Computed values

WSiC2 (P3m1, #156), (0001) in-plane biaxial strain of +2.25% by GGA-PBE => volume 12.1 Å³/atom